Relaxed structures from a DFT study of interstitial N at the perfect basal screw dislocation in GaN (P63mc)

They can include metastable forms and reference structures, such as a clean host or a free molecule. Learned potentials proposed many of the starting structures, and made any amorphous part.

The defect in the dipole's cell (Ga288N289, charge -1), relaxed in r2SCAN:
577
Lattice="16.6421 -15.5336 1.5917 16.5744 15.5336 -1.592 0 0 12.7345" pbc="T T T"
N 23.258 7.471 -0.638
Ga 10.363 8.088 -0.646
Ga 23.253 5.524 -0.512
N 12.203 7.45 -0.484
Ga 21.421 8.1 -0.483
N 21.429 10.052 -0.481
Ga 12.198 10.689 -0.519
Ga 12.219 5.501 -0.417
N 17.733 7.461 -0.388
Ga 15.894 8.095 -0.396
N 15.895 10.045 -0.415
Ga 17.734 10.682 -0.398
N 15.9 4.866 -0.298
N 21.412 4.884 -0.348
Ga 17.737 5.51 -0.292
N 17.73 12.632 -0.334
Ga 15.889 13.27 -0.326
N 12.203 2.261 -0.172
N 23.122 2.264 -0.191
N 17.71 2.276 -0.083
Ga 15.884 2.916 -0.118
Ga 21.343 2.931 -0.127
Ga 17.752 0.328 0.139
N 15.92 -0.317 0.154
N 21.426 -0.321 0.236
Ga 12.238 0.316 0.192
N 3.866 2.271 0.195
Ga 29.75 2.924 0.164
N 17.765 -2.903 0.331
Ga 15.929 -2.265 0.308
Ga 23.247 0.346 0.328
N 12.244 -2.918 0.399
Ga 21.455 -2.267 0.418
N 10.427 -0.327 0.386
Ga 10.411 -2.272 0.542
N 25.965 2.345 0.52
Ga 23.308 -4.844 0.635
N 23.292 -2.894 0.606
Ga 7.612 2.897 0.553
N 7.616 4.846 0.6
N 10.403 -5.501 0.668
Ga 26.035 5.528 0.698
N 27.007 -5.497 0.899
N 9.43 7.439 0.931
Ga 24.194 8.099 0.931
Ga 6.698 -4.852 0.956
N 6.689 -2.895 0.972
Ga 26.995 -2.201 0.958
N 26.997 -0.257 1.012
Ga 9.444 5.488 0.955
N 24.207 4.896 1.068
N 20.495 7.468 1.128
Ga 13.131 8.094 1.112
N 13.132 10.041 1.078
Ga 20.5 10.681 1.127
N 28.832 -2.898 1.152
Ga 4.851 -2.274 1.175
N 9.393 2.244 1.246
Ga 24.216 2.933 1.22
N 13.146 4.859 1.201
Ga 20.498 5.518 1.246
N 14.971 7.456 1.196
Ga 18.657 8.097 1.197
N 18.659 10.048 1.188
Ga 14.969 10.681 1.176
N 14.968 12.629 1.249
Ga 6.645 0.344 1.314
Ga 28.809 0.34 1.328
N 18.659 4.874 1.309
Ga 14.981 5.505 1.279
Ga 18.655 13.267 1.266
N 4.838 -0.322 1.382
N 32.534 -0.315 1.411
Ga 13.133 2.912 1.411
Ga 1.146 0.327 1.457
N 14.964 2.272 1.489
N 20.444 2.277 1.497
Ga 18.631 2.923 1.493
N 15.006 -13.259 1.696
Ga 18.687 -12.613 1.733
Ga 14.997 0.323 1.729
N 28.827 2.286 1.747
N 13.171 -0.323 1.8
N 18.673 -0.317 1.756
Ga 20.503 0.336 1.786
Ga 4.799 2.921 1.827
N 18.706 -10.663 1.899
Ga 15.026 -10.024 1.913
N 15.008 -2.905 1.915
Ga 18.69 -2.265 1.915
N 13.195 -10.659 1.985
Ga 20.541 -10.023 1.987
N 15.016 -8.072 1.992
Ga 18.7 -7.438 2.002
N 18.699 -5.489 1.998
Ga 15.013 -4.853 1.998
N 20.526 -2.905 2.011
Ga 13.169 -2.272 1.964
N 24.259 -0.295 2.013
Ga 9.444 0.315 1.968
N 6.593 2.237 2.016
Ga 27.005 2.962 2.002
N 20.538 -8.076 2.085
Ga 13.176 -7.432 2.067
N 13.175 -5.486 2.085
Ga 20.54 -4.853 2.065
N 24.243 -5.495 2.246
N 9.462 -2.907 2.176
Ga 24.241 -2.241 2.202
N 27.016 4.905 2.231
Ga 6.666 5.484 2.179
N 9.456 -8.057 2.267
Ga 24.238 -7.447 2.285
Ga 9.471 -4.859 2.274
N 7.63 -5.48 2.533
Ga 26.079 -4.837 2.469
N 26.07 -2.887 2.523
N 23.263 7.456 2.549
Ga 10.364 8.084 2.533
Ga 7.638 -2.261 2.555
Ga 26.053 0.373 2.639
N 10.389 4.847 2.589
Ga 23.273 5.497 2.676
N 12.204 7.45 2.697
Ga 21.428 8.094 2.705
N 21.431 10.049 2.705
Ga 12.205 10.675 2.664
N 3.919 -2.9 2.768
Ga 29.768 -2.26 2.767
N 7.684 -0.315 2.759
Ga 10.377 2.905 2.835
N 21.43 4.878 2.835
Ga 12.219 5.501 2.766
N 17.735 7.459 2.796
Ga 15.896 8.093 2.788
N 15.897 10.042 2.768
Ga 17.736 10.68 2.787
N 29.782 -0.313 2.902
N 23.212 2.264 2.927
N 15.905 4.865 2.886
Ga 17.743 5.508 2.895
N 17.734 12.63 2.85
Ga 15.893 13.266 2.857
N 2.078 -0.316 3.025
Ga 3.902 0.335 3.021
Ga 31.606 0.324 3.019
N 12.201 2.261 3.011
Ga 21.414 2.924 3.037
N 17.72 2.277 3.105
Ga 15.891 2.916 3.068
N 17.769 -13.26 3.3
Ga 15.941 -12.615 3.299
N 15.922 -0.316 3.338
Ga 17.754 0.329 3.325
Ga 29.787 2.924 3.329
N 21.443 -0.319 3.414
Ga 12.237 0.315 3.376
N 3.868 2.27 3.378
N 15.953 -10.665 3.486
Ga 17.784 -10.024 3.497
N 17.766 -2.902 3.514
Ga 15.929 -2.265 3.492
Ga 23.265 0.352 3.5
N 26.008 2.263 3.523
N 21.468 -10.663 3.579
Ga 12.267 -10.011 3.607
N 17.779 -8.074 3.587
Ga 15.939 -7.437 3.582
N 15.937 -5.488 3.59
Ga 17.776 -4.851 3.582
N 12.245 -2.913 3.583
Ga 21.461 -2.267 3.6
N 10.426 -0.326 3.57
N 12.249 -8.061 3.666
Ga 21.469 -7.445 3.691
N 21.47 -5.495 3.671
Ga 12.246 -4.86 3.684
Ga 10.41 -2.272 3.727
Ga 7.61 2.897 3.737
Ga 10.402 -7.438 3.839
Ga 23.309 -4.849 3.815
N 23.297 -2.899 3.781
N 7.615 4.846 3.783
N 23.304 -8.098 3.854
N 10.407 -5.487 3.856
Ga 26.057 5.508 3.862
N 27.01 -5.501 4.076
Ga 6.697 -4.847 4.146
Ga 9.444 5.486 4.139
N 9.432 7.437 4.114
Ga 24.2 8.085 4.117
N 6.687 -2.891 4.159
Ga 27.013 -2.256 4.154
N 27.042 -0.32 4.235
N 28.85 -2.915 4.336
N 24.239 4.853 4.252
N 20.499 7.458 4.311
Ga 13.132 8.086 4.296
N 13.136 10.031 4.262
Ga 20.502 10.676 4.312
Ga 4.85 -2.273 4.362
N 9.391 2.245 4.43
Ga 24.267 2.887 4.407
N 13.146 4.858 4.384
Ga 20.514 5.505 4.431
N 14.972 7.453 4.379
Ga 18.662 8.092 4.381
N 18.661 10.045 4.373
Ga 14.973 10.675 4.36
N 14.977 12.622 4.434
Ga 6.644 0.344 4.499
Ga 28.851 0.32 4.512
N 18.671 4.87 4.493
Ga 14.981 5.503 4.461
Ga 18.654 13.265 4.453
N 4.835 -0.321 4.568
N 32.541 -0.319 4.595
Ga 1.151 0.326 4.641
Ga 13.132 2.912 4.593
N 14.962 2.271 4.669
N 20.494 2.277 4.67
Ga 18.666 2.918 4.672
N 15.036 -13.262 4.874
Ga 18.69 -12.614 4.915
N 18.683 -0.315 4.936
Ga 14.997 0.322 4.912
N 28.88 2.264 4.894
N 13.171 -0.323 4.984
Ga 20.516 0.335 4.966
Ga 4.796 2.92 5.013
Ga 27.06 2.924 5.041
N 18.707 -10.664 5.082
Ga 15.033 -10.023 5.094
N 15.008 -2.906 5.099
Ga 13.17 -2.271 5.149
Ga 18.693 -2.265 5.097
N 13.206 -10.661 5.162
Ga 20.541 -10.025 5.17
N 15.02 -8.072 5.175
Ga 18.701 -7.439 5.186
N 18.699 -5.49 5.181
Ga 15.014 -4.854 5.182
Ga 20.54 -4.857 5.247
N 20.527 -2.908 5.188
N 24.279 -0.313 5.184
Ga 9.443 0.316 5.152
N 6.591 2.237 5.201
N 20.538 -8.079 5.267
Ga 13.178 -7.437 5.25
N 13.177 -5.49 5.269
N 9.464 -8.072 5.446
N 24.238 -5.512 5.424
N 9.46 -2.907 5.362
Ga 24.243 -2.257 5.38
N 27.034 4.868 5.383
Ga 6.665 5.481 5.365
Ga 24.235 -7.46 5.466
Ga 9.471 -4.859 5.463
N 7.632 -5.489 5.717
Ga 26.074 -4.868 5.651
N 26.065 -2.927 5.701
Ga 7.637 -2.26 5.741
N 23.271 7.426 5.729
Ga 10.363 8.079 5.72
Ga 26.082 0.35 5.821
N 10.389 4.847 5.774
N 7.683 -0.314 5.944
Ga 12.219 5.499 5.95
Ga 23.299 5.452 5.869
N 12.205 7.448 5.882
Ga 21.438 8.08 5.887
N 21.435 10.039 5.888
Ga 12.211 10.658 5.85
N 3.919 -2.903 5.953
Ga 29.778 -2.276 5.954
Ga 10.377 2.905 6.019
N 21.444 4.864 6.022
N 17.734 7.457 5.977
Ga 15.895 8.091 5.972
N 15.896 10.04 5.954
Ga 17.735 10.678 5.971
N 17.731 12.629 6.036
Ga 15.89 13.265 6.046
N 29.799 -0.33 6.092
N 15.903 4.864 6.067
Ga 17.741 5.506 6.072
N 2.075 -0.318 6.213
Ga 3.9 0.335 6.207
Ga 31.617 0.319 6.205
N 23.269 2.248 6.165
N 12.201 2.261 6.194
Ga 15.892 2.914 6.244
Ga 21.457 2.906 6.235
N 17.72 2.273 6.271
N 17.779 -13.262 6.485
Ga 15.954 -12.617 6.481
N 15.924 -0.318 6.52
Ga 17.757 0.326 6.504
N 26.089 2.226 6.513
Ga 29.805 2.911 6.498
N 21.443 -0.329 6.591
Ga 12.237 0.316 6.56
N 3.865 2.27 6.566
N 15.955 -10.666 6.67
Ga 17.786 -10.025 6.682
N 17.768 -2.904 6.696
Ga 15.931 -2.267 6.675
Ga 23.27 0.33 6.672
N 21.466 -10.664 6.765
Ga 12.276 -10.022 6.784
N 12.253 -8.071 6.849
N 17.78 -8.076 6.771
Ga 15.94 -7.439 6.767
N 15.938 -5.49 6.775
Ga 17.777 -4.853 6.766
N 12.244 -2.918 6.767
Ga 21.459 -2.275 6.78
N 10.426 -0.327 6.754
Ga 21.466 -7.451 6.875
N 21.464 -5.503 6.854
Ga 12.245 -4.866 6.868
N 23.288 -2.926 6.949
Ga 10.411 -2.272 6.912
Ga 7.61 2.897 6.922
N 23.303 -8.101 7.04
Ga 10.405 -7.455 7.023
N 10.407 -5.499 7.04
Ga 23.304 -4.869 6.993
N 7.614 4.846 6.969
Ga 26.059 5.464 7.036
N 27.009 -5.507 7.265
Ga 6.699 -4.853 7.329
N 6.688 -2.896 7.343
Ga 27.019 -2.32 7.321
Ga 9.444 5.486 7.324
N 9.43 7.437 7.301
Ga 24.205 8.072 7.291
N 27.067 -0.4 7.368
N 28.861 -2.936 7.521
Ga 4.851 -2.275 7.545
N 24.252 4.807 7.453
N 20.495 7.456 7.489
Ga 13.132 8.084 7.483
N 13.134 10.029 7.454
Ga 14.97 10.675 7.545
Ga 20.502 10.674 7.493
N 9.391 2.244 7.614
N 13.146 4.858 7.568
Ga 14.981 5.502 7.644
Ga 20.502 5.503 7.602
N 14.972 7.452 7.563
Ga 18.659 8.092 7.562
N 18.66 10.044 7.556
N 14.968 12.624 7.621
Ga 18.655 13.265 7.636
Ga 6.644 0.344 7.683
Ga 28.855 0.291 7.694
Ga 24.342 2.8 7.732
N 18.659 4.869 7.671
N 4.836 -0.323 7.752
N 32.534 -0.319 7.791
Ga 1.145 0.325 7.831
N 14.964 2.27 7.849
N 20.457 2.265 7.828
Ga 13.134 2.911 7.776
Ga 18.644 2.916 7.841
N 15.05 -13.268 8.054
Ga 18.684 -12.616 8.106
N 18.679 -0.32 8.118
Ga 14.998 0.321 8.094
Ga 20.514 0.327 8.144
N 28.914 2.236 8.067
Ga 27.12 2.883 8.073
N 13.172 -0.324 8.166
Ga 4.797 2.92 8.198
N 13.205 -10.674 8.347
N 18.704 -10.666 8.269
Ga 15.032 -10.028 8.279
N 15.008 -2.908 8.282
Ga 13.17 -2.273 8.332
Ga 18.693 -2.267 8.281
Ga 9.443 0.316 8.336
Ga 20.539 -10.027 8.356
N 15.019 -8.077 8.359
Ga 13.177 -7.445 8.435
Ga 18.7 -7.44 8.371
N 18.698 -5.492 8.366
Ga 15.013 -4.857 8.366
Ga 20.54 -4.859 8.432
N 20.528 -2.912 8.373
N 24.21 -0.379 8.356
N 6.591 2.237 8.385
N 20.537 -8.08 8.453
N 13.176 -5.496 8.453
N 9.461 -2.911 8.545
N 9.47 -8.104 8.626
N 24.234 -5.508 8.613
Ga 9.472 -4.864 8.644
Ga 24.21 -2.301 8.559
N 27.033 4.808 8.57
Ga 6.666 5.483 8.55
Ga 24.234 -7.458 8.653
Ga 26.073 -4.867 8.843
N 7.635 -5.499 8.897
N 26.057 -2.923 8.89
Ga 7.638 -2.262 8.924
Ga 26.042 0.166 8.887
N 23.261 7.438 8.9
Ga 10.362 8.082 8.907
N 10.389 4.847 8.958
Ga 23.266 5.472 9.017
Ga 12.202 10.67 9.035
N 3.919 -2.905 9.136
Ga 29.767 -2.274 9.147
N 7.684 -0.316 9.127
Ga 12.219 5.5 9.135
N 12.203 7.448 9.069
Ga 21.429 8.085 9.065
N 15.894 10.042 9.138
N 21.432 10.042 9.07
N 25.847 2.045 9.165
Ga 10.378 2.905 9.203
N 21.412 4.872 9.198
N 17.733 7.458 9.16
Ga 15.894 8.092 9.155
Ga 17.733 10.68 9.154
N 17.729 12.63 9.219
Ga 15.888 13.268 9.228
N 29.774 -0.326 9.295
N 23.116 2.237 9.349
N 15.9 4.864 9.252
Ga 17.738 5.507 9.254
N 2.076 -0.318 9.398
Ga 3.9 0.334 9.391
Ga 31.593 0.323 9.398
N 12.203 2.261 9.377
Ga 15.888 2.914 9.428
Ga 21.356 2.916 9.402
N 17.715 2.274 9.455
N 17.764 -13.262 9.676
Ga 15.931 -12.621 9.681
N 15.923 -0.318 9.703
Ga 12.238 0.315 9.743
Ga 17.756 0.326 9.686
N 3.864 2.27 9.749
Ga 29.732 2.916 9.726
N 21.424 -0.333 9.78
N 15.949 -10.67 9.859
N 21.467 -10.663 9.95
Ga 17.781 -10.027 9.868
Ga 17.776 -4.853 9.95
N 12.244 -2.919 9.95
N 17.767 -2.905 9.88
Ga 15.93 -2.267 9.858
N 10.427 -0.328 9.937
Ga 23.252 0.34 9.856
Ga 12.266 -10.035 9.971
N 12.248 -8.083 10.033
N 17.778 -8.077 9.956
Ga 15.939 -7.441 9.951
N 15.937 -5.491 9.958
N 21.465 -5.499 10.04
Ga 12.243 -4.867 10.049
Ga 21.453 -2.272 9.969
Ga 21.466 -7.448 10.06
Ga 10.411 -2.273 10.094
Ga 7.612 2.898 10.105
N 23.303 -8.099 10.226
Ga 10.4 -7.466 10.202
N 10.406 -5.507 10.222
Ga 23.305 -4.859 10.189
N 23.286 -2.914 10.159
N 7.616 4.847 10.152
Ga 26.034 5.443 10.214
N 27.006 -5.503 10.454
Ga 6.7 -4.857 10.509
N 6.689 -2.899 10.525
Ga 27.001 -2.271 10.525
Ga 9.445 5.488 10.508
N 9.43 7.438 10.486
Ga 24.2 8.071 10.468
N 27.003 -0.345 10.556
N 25.722 2.204 10.603
N 24.18 4.88 10.623
N 13.131 10.038 10.637
N 28.84 -2.921 10.708
Ga 4.852 -2.276 10.727
N 14.97 7.455 10.747
N 20.494 7.464 10.675
Ga 13.13 8.091 10.667
Ga 18.656 8.095 10.745
N 18.659 10.047 10.739
Ga 14.966 10.681 10.728
Ga 20.5 10.678 10.674
N 9.393 2.244 10.797
N 13.146 4.858 10.752
Ga 14.98 5.504 10.828
Ga 20.494 5.512 10.787
N 14.963 12.63 10.802
Ga 18.654 13.267 10.818
N 4.838 -0.323 10.934
Ga 6.645 0.344 10.865
Ga 28.789 0.329 10.884
Ga 24 2.933 10.897
N 18.653 4.873 10.857
N 32.532 -0.316 10.97
Ga 1.143 0.327 11.012
N 14.964 2.271 11.035
N 20.433 2.275 11.038
Ga 13.133 2.912 10.96
Ga 18.624 2.921 11.036
N 14.999 -13.261 11.257
Ga 18.684 -12.615 11.289
N 13.172 -0.324 11.35
N 18.672 -0.318 11.306
Ga 14.997 0.322 11.278
Ga 20.505 0.334 11.33
N 28.768 2.289 11.303
Ga 4.798 2.921 11.379
N 13.192 -10.668 11.542
N 18.705 -10.664 11.453
Ga 15.024 -10.03 11.464
Ga 20.539 -10.025 11.54
N 15.016 -8.077 11.542
N 18.698 -5.491 11.55
Ga 15.012 -4.855 11.548
N 15.008 -2.907 11.465
Ga 13.169 -2.274 11.515
Ga 18.69 -2.265 11.466
Ga 9.444 0.316 11.519
N 20.537 -8.077 11.638
Ga 13.176 -7.439 11.613
Ga 18.699 -7.439 11.555
N 13.176 -5.492 11.633
Ga 20.539 -4.856 11.617
N 20.524 -2.908 11.562
N 24.21 -0.309 11.555
N 6.592 2.237 11.568
N 9.461 -2.911 11.727
Ga 26.985 3.043 11.711
Ga 6.667 5.486 11.733
N 9.461 -8.113 11.802
Ga 24.236 -7.452 11.839
N 24.238 -5.501 11.801
Ga 9.47 -4.864 11.824
Ga 24.233 -2.243 11.754
N 27.012 4.957 11.803
Ga 26.073 -4.847 12.029
Ga 25.969 0.507 12.031
N 7.633 -5.499 12.079
N 26.056 -2.902 12.084
Ga 7.638 -2.262 12.105
N 10.39 4.847 12.141
N 3.918 -2.902 12.318
Ga 29.762 -2.256 12.323
N 7.685 -0.316 12.309
Ga 10.379 2.905 12.386
N 29.764 -0.306 12.457
N 2.077 -0.317 12.577
Ga 3.901 0.335 12.572
Ga 31.591 0.325 12.573
N 17.761 -13.26 12.856
Ga 15.929 -12.617 12.858
N 15.948 -10.666 13.041
N 21.469 -10.662 13.132
Ga 17.781 -10.025 13.05
N 17.777 -8.075 13.139
Ga 15.937 -7.439 13.134
N 15.936 -5.489 13.141
Ga 17.775 -4.852 13.133
Ga 12.272 -9.998 13.159
N 12.252 -8.055 13.216
Ga 21.469 -7.443 13.243
N 21.469 -5.493 13.224
Ga 12.242 -4.867 13.232
N 23.304 -8.096 13.409
Ga 10.394 -7.461 13.379
